ilmenite-type lithium metaarsenate [No. 148] by r²SCAN => density 4.54 g/cm³, energy above competing phases -39 meV/atom, cohesive energy 4.31 eV/atom [measured: LiAsO3 (C2/c): density = 3.66 g/cm³ (single crystal, pycnometry)]
(111) MnV5N3 surface [No. 8] by r²SCAN => surface energy 2.26 J/m²